Calculated properties

Q: What does HSEsol give for MoV in Pm-3m?
A: The calculated energy band gap is 0.00 eV.

Q: What does PET-OMAD-S (machine-learned potential) give for LiScPd₂ in P4/mmm?
A: The G_Hill is 43.01 GPa, the Hill Young's modulus EH is 113.2 GPa, the frequency of the highest optical mode at Γ in the computed cell is 413.3 cm-1, the Hill-averaged Poisson ratio is 0.317, the isotropic aggregate VP is 4.700 km s⁻¹ and the transverse elastic wave velocity in the polycrystal is 2.435 km s⁻¹.

Q: What does DFT-PBEsol give for TiNi₄Pt in F-43m?
A: The average DOS within approximately ±0.2 eV of the Fermi level is 1.029 states/eV per atom, the G_Hill is 113.3 GPa, the Hill Young's modulus EH is 293.0 GPa, the c11 is 375.5 GPa, the c12 is 165.7 GPa and the c44 is 119.3 GPa.

Task: estimate the MACE-MPA-0 (machine-learned potential) result for LuAlTa2O8 in P2/m.
Answer: lowest zone-center optical phonon frequency (negative if imaginary) 47.49 cm-1

Task: estimate the revPBE0 result for spinel ZnGa2O4 in Fd-3m (at 6 GPa).
Answer: calculated minimum direct energy gap 5.552 eV

Q: What does DFT (r2SCAN) give for PdSi₂ in Fm-3m?
A: The average DOS within approximately ±0.2 eV of the Fermi level is 0.286 states/eV per atom and the average Fermi velocity is 8.037 10⁵ m/s.

Task: estimate the optB86b-vdW result for YScIn₂N₄ in P2/m.
Answer: me* 0.24 m_0

Task: estimate the DFT (r2SCAN) result for α-Ti (under biaxial strain of -1.2% in the (10-10) plane).
Answer: lowest zone-center optical phonon frequency (negative if imaginary) 145.9 cm-1

Q: What does DFT (r2SCAN) give for MgTi₂Zn in P4mm (remark: doubtful: two programs disagree under PBEsol)?
A: The c-axis resistivity scaling figure of merit (ρ0λ) is 12.01 10⁻¹⁶ Ω m².

Task: estimate the AM05 result for Al3InPAs3 in Cm (remark: doubtful: it includes the strain energy of another functional's geometry).
Answer: In₄PAs₃–Al₄PAs₃ mixing energy (C2/m endmembers as reference) 17.51 meV atom⁻¹

Q: What does r2SCAN+rVV10+SOC give for ZrTi₂O in Cmmm?
A: The calculated energy band gap is 0.00 eV.

Task: estimate the DFT (r2SCAN) result for ZrIrCoAl in F-43m.
Answer: θD from elastic constants 390.2 K

Q: What does WC give for K2NaLiSe2 in P-4m2?
A: The enthalpy of formation is -1.25 eV atom⁻¹.

Q: What does DFT-PBEsol give for ZnY3N in Pmmm (on the lattice of MgY3N)?
A: The average DOS within approximately ±0.2 eV of the Fermi level is 0.776 states/eV per atom, the direction-averaged Drude plasma frequency is 3.164 eV and the ⟨ρλ⟩ (orientational average) is 18.77 10⁻¹⁶ Ω m².

Q: What does hybrid DFT (HSE06) give for Ca₄BiSeSI in I-4m2?
A: The me* is 0.32 m_0.

Task: estimate the BEEF-vdW result for AgTaCl₆ in R-3 (under biaxial strain of -0.75% in the (0001) plane).
Answer: lowest zone-center optical phonon frequency (negative if imaginary) 34.01 cm-1